GaAs:Ca (F-43m, [Ca] = 1.4×10²¹ cm⁻³, 6.25% of the Ga sublattice), periodic neutral impurities, r2SCAN lattice of the undoped host, spin-orbit coupling neglected
functional: HSE06 on r2SCAN geometries
remark: not checked against measurements
number of mobile holes per impurity atom: 1
calculated host bandgap before doping: 1.300 eV

gaseous Sn(O)Me, name: methyloxotin
functional: binary-encounter-Bethe (BEB) theory on G0W0 levels//ωB97X-D3(BJ)
remark: not checked against measurements
total electron-impact ionization cross section at 10 eV: 0.182 Å²
total electron-impact ionization cross section at 12 eV: 0.746 Å²
total electron-impact ionization cross section at 15 eV: 1.87 Å²
total electron-impact ionization cross section at 20 eV: 4.08 Å²
total electron-impact ionization cross section at 30 eV: 6.85 Å²
total electron-impact ionization cross section at 50 eV: 8.88 Å²

amorphous SiO2 with an areal fluorine density of 4.1 atoms/nm², etch step (*O)SiF3 + HF(g) + H2O(g) → *OH + H2O(g) + SiF4(g) (HF breaking the last Si-O back bond, with H2O as the proton's relay; once the site has reacted with 2 HF), Si site with initial Si-F bond lengths of 1.56, 1.57 and 1.57 Å and Si-O of 1.60 Å, cleavage of the 1.60 Å bond, 1.45 nm² surface cell
functional: r2SCAN+rVV10
remark: one patch of a glass that a learned potential made; one site of one small amorphous model; the saddle covers only part of the step; the saddle may be that of another motion; the surface is metastable, as it has a lower form
Si-F distance at the transition state (a bond that the reaction forms): 1.63 Å
O-H bond length at the saddle point, shorter of two new bonds: 0.96 Å
O···H distance in the TS, longer of the two bonds that form: 1.09 Å
scissile F–H bond length in the transition structure: 2.08 Å
scissile O–H bond length in the transition structure: 1.41 Å
scissile Si–O bond length in the transition structure: 1.90 Å

Si–Ge bond cleavage in Si(GeH3)3-GeH3 (SiGe cluster model) by OH⁻ and N(CH3)4⁺ in aqueous solution, 3 additional explicit water molecules, 1 M preassociated etchant, associative pathway
functional: r2SCAN-D4/SMD//B3LYP-D4
remark: this method missed its lab check; no saddle was found, so a constrained structure stands in for it
ΔG‡(TS2) with respect to the separated reactants for Si–Ge bond scission at 25 °C: 59.9 kJ/mol

amorphous gallium-zinc oxide (1:5 Ga:Zn), O atom (bonded to 1 Ga and 3 Zn; 3.56 Å from the defect) at interstitial H (charge +1; as a hydroxyl; nearest metals Zn at 2.4 Å, Zn at 2.6 Å, Zn at 3.1 Å, Ga at 3.1 Å and Zn at 3.1 Å)
functional: LAK on r2SCAN geometries
remark: such values missed their lab check; a learned potential made the glass
¹⁷O QCC (C_Q): 2.66 MHz

ZnO (zinc oxide), Zn-site Pd (PdZn), charge +1, spin 3/2, about C3v symmetry, nucleus: Zn with 4 O at 1.96 to 2.01 Å, 3.29 Å from the atom with the most spin, mean of 3 alike
functional: HSE06
remark: the isotropic part lacks core polarization
zinc-67 hyperfine interaction along the principal axis of weakest coupling: -1.19 MHz
intermediate-magnitude principal value of the ⁶⁷Zn hyperfine tensor: -1.60 MHz
zinc-67 hyperfine interaction along the principal axis of strongest coupling: -2.11 MHz

Al-on-Si substitution near the SiO2/polar Al0.25Ga0.75N interfaces, a-SiO2, 2.4 Å from interface 1 on metal-polar Al0.25Ga0.75N(0001), site with 4 O neighbours
functional: HSE06
remark: one site in one model; this method missed its lab check
a_iso (17O, atom with the most spin, q = 0): -40.3 MHz

cubic yttrium oxide (Ia-3, No. 206), Y-site Ti (TiY), charge +2, spin 1/2, on the Y site with 6 O at a mean 2.28 Å, about C1 symmetry, nucleus: O with 4 Y at 2.21 to 2.38 Å, 2.75 Å from the atom with the most spin
functional: HSE06
¹⁷O isotropic hyperfine coupling constant: -14.7 MHz
axial component of the ¹⁷O hyperfine tensor, (A∥ − A_iso)/2: -13.9 MHz
spin-up minus spin-down electron count in the atom's Voronoi cell: 0.080 electrons
spin-up minus spin-down s occupation in the atom's PAW sphere: 0.002 electrons
p-orbital spin population in the atom's PAW sphere: 0.074 electrons

Br-passivated 2×1 Si(100) surface with each dimer atom capped by a single Br, one impact of a neutral 75 eV Ar atom, impinging along the normal 0.1 Å from the top atom (Br), path 0.10 Å from Br raised 2.1 Å above the top and 0.70 Å from Si at the top, 0 K substrate, snapshot at maximum force on the projectile
functional: RPBE on r2SCAN geometries
remark: not checked against measurements; one trajectory, not a mean
P.E. w.r.t. the resting slab and a non-interacting projectile: 52.28 eV

amorphous indium-zinc oxide (1:3 In:Zn), Zn atom (bonded to 4 O at 1.96 to 2.08 Å) (the higher in coupling of 2 such), defect-free, melt-quenched sample 5
functional: r2SCAN
remark: such values missed their lab check; a learned potential made the glass
⁶⁷Zn quadrupole coupling constant (C_Q): 21.0 MHz
EFG asymmetry parameter η: 0.51

MgO (Fm-3m), Na on Mg's site next to interstitial H, charge -1, spin 1/2, about C3v symmetry, nucleus: Na with 1 H at 1.84 Å and 6 O at 2.18 to 2.30 Å, part of the defect, 1.84 Å from the atom with the most spin
functional: r2SCAN on HSE06 geometries
remark: this charge is never the stable one; the isotropic part lacks core polarization
a_iso(²³Na): 2.69 MHz
b(²³Na) [A∥ = a + 2b]: 4.30 MHz

the reaction N2H4* → 2 NH2* on Rh(111) precovered with 2.5 Me-amd per nm², 1.57 nm² cell, Me-amd: N,N'-dimethylacetamidinate
functional: harmonic transition-state theory on optB88-vdW//rev-vdW-DF2
remark: the same calculation in rev-vdW-DF2 missed its lab check on clean surfaces' barriers
log10 k_fwd (s⁻¹) at 200 °C: 7.7
log10 k_fwd (s⁻¹) at 300 °C: 8.6
log10 k_fwd (s⁻¹) at 400 °C: 9.2
log10 of the reverse rate constant in s⁻¹ at 300 °C, per site at unit coverages: -3.2

OH-terminated anatase TiO2(001) (4.7 terminal OH nm⁻²), C atom (in CHO2; bonded to H and 2 O) of the adsorbed product of the step OH* + HCOOH → O2CH* + H2O, adsorbate coverage of 0.78 per nm²
functional: HSE06 ΔSCF on r2SCAN+rVV10 geometries
remark: not checked against measurements; the real surface's full reconstruction is left out; the product may have lower forms; less sure, as electrons probably drifted into a level that the hole pulls down
ΔBE(C 1s) vs. C bonded to H and 2 O in HCOOH(g): -0.84 eV

amorphous mixed oxide of indium, gallium and zinc in the atomic proportions 3:2:1, O atom (bonded to 4 In; 3.27 Å from the defect) at an O vacancy (charge +2; the missing O was bonded to 1 In, 1 Ga and 1 Zn; nearest metals In at 2.2 Å, Ga at 2.5 Å, Zn at 2.7 Å, Zn at 2.7 Å and In at 3.5 Å)
functional: LAK on r2SCAN geometries
remark: such values missed their lab check; a learned potential made the glass
¹⁷O QCC (C_Q): 1.52 MHz

amorphous indium-zinc oxide (5:1 In:Zn), O atom (bonded to 3 In; 3.26 Å from the defect) at an O vacancy holding one H (charge +1; as H on metal; the missing O was bonded to 3 In; nearest metals In at 2.0 Å, In at 2.3 Å, In at 2.3 Å, Zn at 3.0 Å and In at 3.4 Å)
functional: HSE06 on r2SCAN geometries
remark: such values missed their lab check; a learned potential made the glass
¹⁷O QCC (C_Q): 4.97 MHz

polar orthorhombic (Pca21) HfO2 with Gd on 12.5% of the cation sites and compensating vacancies on 3.12% of the O sites, 0% biaxially strained (111) film, disorder represented by a single Hf28Gd4O62 SQS, concerted polarization flip, polar and spacer layers exchanging roles
functional: LDA
remark: the same calculation in r2SCAN+rVV10 missed its lab check; includes an atom's hop to another site; real films switch at far lower fields
forward intrinsic coercive field (maximum-slope estimate from the switching path): 9.0 MV/cm
backward-switching intrinsic E_c, from the steepest gradient of the energy–polarization path: 3.4 MV/cm